Computed values

indium gallium phosphide In2Ga3P5 [R3m, no. 160], biaxially strained by -0.75% in the (0001) plane / GGA-PBEsol / strain normal to the (0001) plane: 0.395 %